Calculated properties

Formula & Symmetry & System & Theory & Remark & Highest power factor over relaxation time (300 K) [×10¹⁰ W/(m K² s)] & Highest power factor over relaxation time (600 K) [×10¹⁰ W/(m K² s)] & Highest power factor over relaxation time (900 K) [×10¹⁰ W/(m K² s)] \\
\hline
orthorhombic ordered Sb$_{2}$Se$_{1.5}$S$_{1.5}$ & No. 26 & electrons in the conduction band & r2SCAN + spin-orbit coupling & The undoped crystal's own electrons and holes change the coefficient by 10 μV/K or more up to 10¹⁸ per cm³ at 900 K, and the second set's often at heavier doping and lower temperature too. Those values hang on the gap, and on giving electrons and holes the same relaxation time. r2SCAN usually makes a gap too narrow. HSE06 gives these bands a gap of 1.40 eV & 11 & 21 & 27 \\
rhombohedral As1 Hg1 Sb1 & No. 160 & electrons in the conduction band & r2SCAN + spin-orbit coupling & The undoped crystal's own electrons and holes change the coefficient by 10 μV/K or more up to 10²¹ per cm³ at 300 K, up to 10²¹ at 600 K and up to 10²¹ at 900 K, and the second set's often at heavier doping and lower temperature too. Those values hang on the overlap, and on giving electrons and holes the same relaxation time. r2SCAN can close a real gap. HSE06 gives these bands no gap & 9.0 & 31 & 54 \\